bare Cu(100), surface Cu atom (bonded to 8 Cu, and to F of the adsorbate; 0.1 Å above the adsorbate-free surface's top heavy atom; one of 4 alike) beside reacted F2 (split into 2 × F (on Cu)), coverage 0.99 per nm² | r2SCAN+rVV10 (remark: other products may be lower) | minimum bond distance r_min(Cu–Cu): 2.47 Å | longest Cu–Cu bond: 2.68 Å | bond length between surface Cu and adsorbate F: 1.93 Å